Simulation summary

[r2SCAN ΔSCF on r2SCAN+rVV10 geometries] fluorinated m-HfO2(001) with 7.6 bridging F/nm², C atom (bonded to 2 H and C) of intact adsorbed C2H4, θ = 0.95 nm⁻² (remark: its lab check passed, but had no case like this; one of several forms of this termination; the surface is metastable, as it has a lower form): core-level C 1s binding energy (from the vacuum level of the adsorbate-free surface, calibrated to one measured line) = 290.71 eV
[DFT-HSE06] Si dangling bond (backed by three C) with added O near the interface of nitrided SiO2 on the polar faces of 4H-SiC, d = 0.7 Å into 4H-SiC, interface 1, 4H-SiC (0001) (Si face)/nitrided SiO2 (remark: one site in one model): net spin moment (charge state 0) = 1 μB, length of the O atom's shortest bond, to Si (charge state 0) = 1.645 Å, intrinsic atomic orbital (IAO) charge of the O atom (charge state 0) = -0.52 e, largest Hirshfeld spin of one atom, on O (charge state 0) = 0.78 μB